Calculated properties

Calculations on the reaction GeH3SiH3(g) → GeH3* + SiH3* (dissociative adsorption) at neighbouring atoms of two dimers in one row (bare Si and bare Si) on otherwise H-covered Si(001) with a (2×1) reconstruction (2.36 nm² cell) with r2SCAN+rVV10 yield a transition-state interatomic distance of the Ge–Si bond made in the reaction of 3.06 Å, a transition-state interatomic distance of the Si–Si bond made in the reaction of 2.65 Å, a TS bond length of the Ge–Si bond that is cleaved of 2.44 Å and a lower bound on the imaginary frequency of the transition state of 139 cm^-1.